Simulation summary

Within r²SCAN, an N atom (bonded to 5 Ta at 2.11 to 2.33 Å; in the electrode's outer plane) in a stack of a-HfO₂ between two TaN(001) contacts (4.8 extra O/nm²) (remark: one small model of the interface; the stack has a lower, rebuilt form) is found to have a Bader partial charge q of nitrogen (ground state) of -1.79 e. An O atom (bonded to 1 In, 1 Ga and 1 Zn; 3.53 Å from the defect) at an O vacancy (charge 0; the missing O was bonded to 1 In, 2 Ga and 1 Zn; nearest metals In at 1.6 Å, Zn at 2.0 Å, Ga at 2.3 Å, Ga at 2.5 Å and Ga at 2.8 Å) in a-InGaZnO₄ was studied in HSE06 on r2SCAN geometries (remark: such values missed their lab check; a learned potential made the glass), where its NQCC C_Q for ¹⁷O equals 5.84 MHz. the gas-phase reaction cyclo[CHCHCHCHCHCHCHCH] → cyclo[CCHCHCCHCHCHCH] + H2 was studied in rev-vdW-DF2//PBE0-D3(BJ) (remark: not checked against measurements), where its molar enthalpy of reaction at 298 K equals 249.4 kJ mol⁻¹. the gas-phase reaction SeH(SiMe3) → Se + SiHMe3 was studied in ωB97M(2)//PBE0-D3(BJ) (remark: not checked against measurements), where its reaction enthalpy change, ΔH_rxn (298 K) equals 267.9 kJ mol⁻¹. an isolated neutral Be–N atom pair (lowest-energy electronic solution found, vs. two non-interacting atoms) was studied in scalar-relativistic ωB97M-V (remark: not checked against measurements), where its pair potential V(r) at r = 0.25 Å equals 470.7 eV, its pair potential V(r) at r = 0.3 Å equals 312.1 eV, its pair potential V(r) at r = 0.35 Å equals 215.3 eV, its pair potential V(r) at r = 0.4 Å equals 154.1 eV, its pair potential V(r) at r = 0.45 Å equals 114.2 eV and its pair potential V(r) at r = 0.5 Å equals 87.25 eV. A C atom (bonded to 2 H, C and Al; C-C 1.54 Å, C-Al 2.00 Å; one of 2 alike) of intact adsorbed Al(iBu)3 on low-cristobalite SiO₂ (101) facet terminated by single silanols at 4.9/nm² (θ = 0.61 nm⁻²) was studied in r2SCAN on r2SCAN+rVV10 geometries, where its ground-state partial charge on C from Bader analysis equals -0.63 e, its final-state partial charge on C from Bader analysis, including the charge of the core hole equals -1.32 e and its gain in QTAIM electron population of the adsorbate due to the core hole (exaggerates the charge transfer) equals 0.07. Rh_4/1T-SnS₂ (monolayer) (best structure from the search, no reaction with the substrate) was studied in rev-vdW-DF2 (remark: the same calculation in r2SCAN+rVV10 missed its lab check; rests on an intact structure that is metastable against reacting with the surface; the flat form isn't level), where its average adatom–adatom binding energy per atom of the cluster, isolated-adatom reference (positive = attractive) equals -0.42 eV, its E/atom above the bulk metal equals 1.37 eV and its E_b = (E_slab + n E_atom − E_cluster/slab)/n equals 4.74 eV. Within rev-vdW-DF2, N(CH₃)₂ transfer from adsorbed Al(N(CH₃)₂)3 to the Al/Co-terminated CoAl(110) surface to leave adsorbed Al(N(CH₃)₂)2 (remark: this method missed its lab check; the program warned about an electronic state; the barrier may be far too high, as the path may not begin at the reactant's lowest pose) is found to have an E_a from the adsorbed reactant of 0.47 eV and a transition-state energy relative to the gas-phase reactant of -2.08 eV. the aqueous equilibrium [HfF4(H2O)2] + F⁻ ⇌ [HfF5(H2O)2]⁻ was studied in ωB97M-V/SMD//B3LYP-D4 with 12 explicit outer waters (remark: this method missed its lab check; the method's mean absolute error on like measurements is 1.8 log units), where its binding constant expressed as log10 K at 25 °C equals 6.7 and its standard-state reaction Gibbs free energy (25 °C) equals -38.4 kJ mol⁻¹. Within TASK, V_O near an interface of HfO₂/SiO₂/Si(001) (Si(001)/a-SiO₂, lower interface (#4), 0.9 Å into the SiO₂, bonded to 2 Si) (remark: one site in one model; not converged with the cell's size; the same calculation in HSE06 missed its lab check) is found to have an effective correlation energy U (negative for negative-U behavior), charge state +1 of -1.30 eV. Within scalar-relativistic MP2, an isolated neutral Ni–Lu atom pair (lowest-energy state found, separate α and β spatial orbitals) (remark: unlike r2SCAN's) is found to have a net number of unpaired spins at a separation of 0.8 Å of 1. Within r2SCAN on HSE06 geometries, interstitial O (Oᵢ) in 4H-silicon carbide (4H polytype, charge -1, spin 1/2, about Cs symmetry, nucleus: O with 1 C at 1.41 Å and 2 Si at 1.63 to 2.01 Å, part of the defect, 1.63 Å from the atom with the most spin) (remark: this charge is never the stable one; probably depends on the cell's size) is found to have a ¹⁷O NQCC of -8.69 MHz and a net unpaired spin inside the atomic Voronoi polyhedron of 0.009 electrons. An O atom (neighbours Zn at 1.93 Å (which has 3 O), Zn at 1.97 Å (4 O), Zn at 1.98 Å (3 O), Zn at 2.07 Å (4 O); 6.03 Å from the defect) at an O vacancy holding one H (charge 0; as H on metal; the missing O was bonded to 1 In, 1 Ga and 2 Zn; nearest metals Zn at 1.9 Å, Ga at 2.0 Å, In at 2.1 Å, Zn at 2.3 Å and Zn at 3.4 Å) in a-InGaZnO (In:Ga:Zn = 1:1:2) was studied in r²SCAN (remark: a learned potential made the glass; it may ionize in a larger cell; this form is never the stable one in HSE06), where its atomic s spin population ρ_s in the PAW sphere equals 0.006 electrons and its n_p↑ − n_p↓ within the atomic PAW sphere equals 0.039 electrons. the gas-phase ion-pair formation e⁻ + Ta(SiMe3)Cl4 → TaCl4⁻ + SiMe3⁺ + e⁻ was studied in B2GP-PLYP-D3(BJ)//ωB97X-D3(BJ) (remark: not checked against measurements; a ground state's spin is unsure), where its thermochemical reaction threshold ΔE(0 K) equals 6.71 eV. a shorted MIM capacitor with a wurtzite AlN(0001) dielectric and Mo(110) electrodes (single-domain slab with 10 cation planes, bcc molybdenum strained to fit it, atomically abrupt interfaces) was studied in TASK on r2SCAN+rVV10 geometries (remark: the same calculation in HSE06 missed its lab check), where its electron SBH at the interface on the tail side of the polarization vector equals 3.02 eV, its electron Schottky barrier height with polarization pointing toward the interface equals 3.71 eV, its p-type Schottky barrier with polarisation pointing away from the interface equals 3.00 eV and its Φ_p (P pointing toward the interface) equals 2.31 eV. An I atom (bonded to Ti) of intact adsorbed TiI4 on Ru(0001)-p(2×2)-O (θ = 1/4, hcp sites) (θ = 0.99 nm⁻²) was studied in r2SCAN ΔSCF on r2SCAN+rVV10 geometries (remark: not checked against measurements; partly dissociated, with a bond stretched by over 18%; at best metastable, as a reacted form is lower; a bond of the surface opens), where its core-level I 3d5/2 binding-energy shift (relative to I bonded to Ti in gaseous titanium tetraiodide, after adding the adsorbate-free surface's work function) equals -2.19 eV, its initial-state part of the I 3d5/2 shift (relative to I bonded to Ti in gaseous titanium tetraiodide, after adding the adsorbate-free surface's work function) equals -0.39 eV and its final-state (screening) part of the I 3d5/2 shift (relative to I bonded to Ti in gaseous titanium tetraiodide, after adding the adsorbate-free surface's work function) equals -1.80 eV.